rev-vdW-DF2//r2SCAN+rVV10 gives tetrakis(dimethylamido)hafnium adsorbed on a full inhibitor layer of hexanethiol (bound by HexSH → C6H13S* + ½ H2; 6.1 per nm²) on pristine W(110) (lateral cell area: 1.48 nm²) (remark: not checked against measurements) a molecular adsorption energy (negative if bound) of -0.33 eV. LAK on r2SCAN+rVV10 geometries predicts that 2H-WS2 (space group P63/mmc) with N replacing 2.08% of the S atoms (7.7×10²⁰ cm⁻³) (bulk layered host at its undoped r2SCAN+rVV10 lattice constants, regularly spaced neutral dopants, without spin-orbit effects) (remark: not checked against measurements; the mass is rough, as the band is strongly mixed) has a band velocity relative to the undoped band's (corrected for the array's band folding, at the Fermi surface) of 0.90. r2SCAN+rVV10 gives a free-standing ZrO2 slab (parent phase: polar orthorhombic Pca21, orientation: (111), cation layers: 5) (1×2 slab, polar c axis, OH⁻ and H⁺ adsorbed on the positive and negative faces respectively, 3 of each per 92 Å² cell) (remark: not checked against measurements) a mean bond length of O bound to 2 cations (at the polarization's positive face) of 2.04 Å, a mean Bader charge of O bound to 2 cations (at the polarization's positive face) of -1.29 e, a mean bond length of O bound to 3 cations (at the polarization's positive face) of 2.19 Å, a mean Bader charge of O bound to 3 cations (at the polarization's positive face) of -1.33 e, a mean bond length of O bound to 4 cations (at the polarization's positive face) of 2.19 Å and a mean Bader charge of O bound to 4 cations (at the polarization's positive face) of -1.34 e. r2SCAN+rVV10 predicts that Hf0.5Zr0.5O2 + 6.25 at.% Ti (cation basis), orthorhombic Pbca, antipolar (epitaxial constraint: polar phase (001), biaxial strain +3%, orientation of lowest energy for this phase, 1 SQS, Hf15Zr15Ti2O64) (remark: not checked against measurements) has an energy relative to the polar Pca21 film of -10.6 meV per formula unit. ωB97M-V/SMD//B3LYP-D4 predicts that hydrolytic Si–N scission mediated by aqueous H3PO4 in a Si(NH2)3-N(SiH3)2 cluster representing silicon nitride (3 added explicit waters, c(etchant) = 1 mol/L, along the associative path) (remark: this method missed its lab check; in ωB97M-V/SMD it lies below a neighboring minimum, so is no barrier from that side) has a Gibbs energy of the third transition state relative to the separated reactants (H transfer, 25 °C) of -45.8 kJ/mol. DFT-HSE06 predicts that an H atom in an interstitial position near the boundary between nitrided SiO2 and 4H-SiC polar faces (1.0 Å into the 4H-SiC from interface 1, the Si face, (0001), of 4H-SiC against nitrided SiO2, bonded to 1 C + 1 Si at charge +1, bonded to 2 Si at charge -1) (remark: one site in one model) has a net spin moment (charge state 0) of 1 μB, a length of the H atom's shortest bond, to C (charge state 0) of 1.097 Å, an intrinsic atomic orbital (IAO) charge of the H atom (charge state 0) of 0.14 e and a largest Hirshfeld spin of one atom, on Si (charge state 0) of 0.41 μB. rev-vdW-DF2 gives the surface reaction CH2CHC(O)CHC(ads) + O(ads) → CHCHC(O)CHC(ads) + OH(ads) on Ru(0001) (remark: this method missed its lab check) an activation barrier from the separately adsorbed reactants of 1.67 eV. transition-state theory on r2SCAN+rVV10 (no better than guessing on published processes) predicts that the initial uptake of MoCl5 after the inhibitor acetylacetone (enol) (100 Pa; a layer with a one-molecule gap in each cell wherever it stays) on clean Pt(111) compared with amorphous SiO2 with an OH density of 4.1 nm⁻² (precursor partial pressure 10 Pa) (remark: this method missed its lab check on sticking probabilities; first steps on ideal surfaces, not a film's selectivity; one patch of a glass that a learned potential made; the slab has a lower form; this approach missed its lab check on selectivity; uptake on Pt(111) may be too high; uptake on SiO2 may be too low) has a log10 of the uptake rate on Pt(111) over that on SiO2 (250 °C) of 1.0, a log10 of the uptake rate on Pt(111) over that on SiO2 (400 °C) of 1.8 and a log10 of the uptake rate on Pt(111) over that on SiO2 (550 °C) of 2.2. PBEsol on r2SCAN geometries gives an extra Ba atom in hydrogenated amorphous silicon nitride (SiN:H) with 20% H (charge +1, Fermi level at mid-gap, mean over cells' lowest sites) (remark: not checked against measurements; the glass is a bond-switching model; charge or spin leaves the guest in some cells) a solution energy (against bulk Ba) of -1.26 eV and a solution energy (against a free Ba atom) of -3.37 eV. binary-encounter-Bethe (BEB) theory on Hartree-Fock orbitals with an ωB97M-V threshold gives gaseous Zn(OSiMe3) (name: (trimethylsiloxo)zinc) (remark: not checked against measurements) an electron-impact ionization rate coefficient (Maxwellian electrons, kT = 2 eV) of 3.9e-16 m³/s, an electron-impact ionization rate coefficient (Maxwellian electrons, kT = 3 eV) of 3.1e-15 m³/s, an electron-impact ionization rate coefficient (Maxwellian electrons, kT = 5 eV) of 2e-14 m³/s and an electron-impact ionization rate coefficient (Maxwellian electrons, kT = 10 eV) of 1.1e-13 m³/s. DFT-HSE06 gives F on Se's site in 2H-MoSe2 [P63/mmc] (remark: this method missed its lab check on levels) an emission width at 300 K (electron capture at charge +1) of 0.32 eV. r2SCAN-D4//ωB97X-D3(BJ) predicts that the gas-phase dissociative electron attachment e⁻ + Si2H5 → SiH3SiH + H⁻ (remark: not checked against measurements) has a thermochemical threshold energy at 0 K of 2.60 eV. DFT-HSE06 gives monoclinic HfO2 of space group P21/c with a cation-site Si fraction of 12.5%, dopants filling adjacent cation planes in sequence normal to the polar phase's b axis (Hf28Si4O64 periodic cell, no epitaxial constraint, relaxed lattice) (remark: not checked against measurements; the monoclinic phase is strongly distorted) a shortest edge of the pseudocubic cell of 5.018 Å, a middle edge of the pseudocubic cell of 5.081 Å and a longest edge of the pseudocubic cell of 5.347 Å. r2SCAN+rVV10 gives the etch step NF3(g) → F (on 3 Ag) + NF2 (near the surface, with no covalent bond to it) (NF3 breaking its N-F bond) on pristine Ag(111) surface (lateral cell area of 1.15 nm²) (remark: a structure isn't fully relaxed) a zero-point correction to the activation barrier (from the adsorbed state) of -0.05 eV and a zero-point correction to the transition-state energy (relative to the separated reactants) of -0.05 eV. RPBE//rev-vdW-DF2 gives the reaction Si3H8* → SiH3SiH2* + SiH3* on Si-terminated NiSi2(111) (remark: not checked against measurements) a reaction energy (each species adsorbed separately) of -0.93 eV. DFT-r2SCAN gives Sn-doped Si3Ge (P-4m2, 3.12% of Ge sites substituted, 3.8×10²⁰ cm⁻³) (atomically ordered alloy, neutral dopants on a regular lattice, r2SCAN cell of the dopant-free crystal, SOC off) (remark: the same calculation in HSE06 missed its lab check) a computed change in the band gap on doping (between the host-like band edges) of -0.020 eV. DFT-HSE06 predicts that a substitutional Pb impurity at the Ga site in α-gallium nitride (net magnetization 1 μB (q = 0), 0 μB (q = -1)) (remark: from an extrapolated curve; such barriers missed their lab check, and real ones can be far lower) has a classical capture barrier from the configuration-coordinate curves (hole capture at charge -1) of 2.29 eV. PBE0-D3(BJ)//ωB97X-D3(BJ) predicts that the gas-phase ion-pair formation e⁻ + SeMeCl → SeMe⁺ + Cl⁻ + e⁻ (remark: not checked against measurements) has a thermochemical threshold energy at 0 K of 7.94 eV. ωB97X-D3(BJ) gives gaseous Al(OH)3⁻ (doublet, anion of: trihydroxoaluminium) (remark: the ion is at best metastable) a Hirshfeld charge on the Al atom of 0.10 e, a least positive Hirshfeld charge on one hydroxo ligand of -0.38 e, a most positive Hirshfeld charge on one hydroxo ligand of -0.36 e, a Hirshfeld spin population on the Al atom of 0.77, a lowest Hirshfeld spin population on one hydroxo ligand of 0.06 and a highest Hirshfeld spin population on one hydroxo ligand of 0.10. transition-state theory on r2SCAN+rVV10 predicts that the reaction HfCl4 → HfCl3* + Cl* at a full inhibitor layer of butanal (bound by butanal → C4H7O* + ½ H2; 5.6 per nm²), less one molecule per cell, on bare (100) face of TiN (supercell area 1.78 nm², p_gas = 10 Pa) (remark: not checked against measurements; from a constrained structure, not a true saddle; other bonds change too; the product can fall back, so it assumes a further step that takes 1 s; with estimated vibrations) has a log10 of the net rate per site in s⁻¹, ignoring competing reactions (150 °C) of 4.2, a log10 of the net rate per site in s⁻¹, ignoring competing reactions (250 °C) of 3.9 and a log10 of the net rate per site in s⁻¹, ignoring competing reactions (350 °C) of 1.7. HSE06 + Boltzmann transport with a constant mean free path gives γ-zirconium monohydride (r2SCAN lattice parameters and atomic positions) (remark: the same calculation in r2SCAN missed its lab check; the mean Hall coefficient's sign depends on the scattering that is assumed; so anisotropic that a polycrystal's value can lie far from the mean) an ordinary weak-field Hall coefficient at 295 K (negative if electron-like) (field along a) of -0.694 ×10⁻¹⁰ m³/C, an ordinary weak-field Hall coefficient at 295 K (negative if electron-like) (field along c) of -1.10 ×10⁻¹⁰ m³/C and an ordinary weak-field Hall coefficient at 295 K (negative if electron-like) (averaged over directions) of -0.830 ×10⁻¹⁰ m³/C. DFT-PBEsol predicts that zinc blende Ga0.75Sc0.25N doped with 4.17% B on the cation sites (zero external stress, random alloy modelled by one Ga34Sc12B2N48 SQS) (remark: not checked against measurements) has a lattice constant a of 4.548 Å. r2SCAN on HSE06 geometries gives a complex of an Al substitutional and interstitial Co in diamond cubic silicon (charge 0, spin 1, about C3v symmetry, nucleus: Si with 4 Si at 2.34 to 2.39 Å and 1 Co at 2.47 Å, 2.47 Å from the atom with the most spin, mean of 3 alike) a net spin on the atom (in its Voronoi cell) of 0.026 electrons. DFT-PBEsol predicts that SnZnCa [P63/mmc, No. 194] (r2SCAN lattice parameters and atomic positions) has a product ρλ of resistivity and mean free path (constant mean free path, along a) of 57.6 ×10⁻¹⁶ Ω m², a product ρλ of resistivity and mean free path (constant mean free path, along c) of 188 ×10⁻¹⁶ Ω m² and a product ρλ of resistivity and mean free path (constant mean free path, from the conductivity's mean over directions) of 74.9 ×10⁻¹⁶ Ω m². ωB97M(2)//PBE0-D3(BJ) gives the gas-phase reaction Co(acac)(cod) + H2 → CoH(cod) + Hacac (acac: acetylacetonato, cod: 1,5-cyclooctadiene) (remark: not checked against measurements; a ground state's spin is unsure) a reaction enthalpy at 298 K of 194.8 kJ/mol. DFT-HSE06 gives a substitutional Ge impurity at the Zn site in sphalerite (zinc sulfide) (lowest-energy structure taken separately for each charge) (remark: not checked against measurements) a transition level above the valence band top at a hydrostatic volume change of -1.5% (+2/+1) of 1.652 eV and a transition level above the valence band top at -2% biaxial strain in the (001) plane (+2/+1) of 1.594 eV. rev-vdW-DF2 gives the band of the O-H stretch of OH bonded to two Al (mixed with the O-H stretch of weakly hydrogen-bonded OH bonded to two Al; one mode per cell) at the reacting site after the step O-H* + SiH2Cl2 → O-SiH2Cl* + HCl on hydroxyl-terminated α-Al2O3(0001) (15.3 μ-OH/nm²) (lateral cell size 1.4 nm²) (remark: not checked against measurements; the product may have lower forms) an infrared intensity (per cell, field normal to the surface) of 42 km/mol. DFT-PBEsol predicts that Al0.75Sc0.25N:As (wurtzite, 8.33% of anion sites substituted) (fully relaxed, single Al36Sc12N44As4 SQS, single domain) (remark: not checked against measurements) has a piezoelectric constant e33 of 2.41 C/m², a piezoelectric constant e31 of -0.63 C/m², a piezoelectric constant e15 of -0.23 C/m² and a piezoelectric constant e31,f of a clamped film of -1.81 C/m². RPBE on rescaled r2SCAN geometries gives a free-standing 1.09 nm thick (111) film of RuSi [Pm-3m] (13 atomic layers, both faces Si-terminated) (remark: not checked against measurements) an excess energy over the bulk crystal (0 K, surplus atoms referred to diamond Si) of 0.188 eV/atom and an excess energy per nominal surface area (0 K, surplus atoms referred to diamond Si) of 1.30 J/m². DFT-r2SCAN gives a Ga atom (bonded to 4 O at 1.82 to 1.87 Å) in amorphous InGaZnO4 (cooled at 3 K/ps) (defect-free, quenched sample 5) (remark: such values missed their lab check; a learned potential made the glass) a quadrupole coupling C_Q of ⁷¹Ga of -10.0 MHz and a field-gradient asymmetry η of 0.26. B2GP-PLYP-D3(BJ)//ωB97X-D3(BJ) predicts that the gas-phase ion-pair formation e⁻ + InMe(PH3) → InMe⁻ + PH3⁺ + e⁻ (remark: not checked against measurements) has a thermochemical threshold energy at 0 K of 9.76 eV. ωB97M-V/SMD//B3LYP-D4 gives the third transition state in the aqueous cleavage of the Ge-Si bond of Ge(OH)2F-SiH3 (a cluster model of SiGe) by water (3 further explicit waters, in pure water, associative path; at this point: 2 H transfers) an intrinsic atomic orbital charge on the central Ge of 1.86 e and an intrinsic atomic orbital charge on the leaving Si of -0.25 e.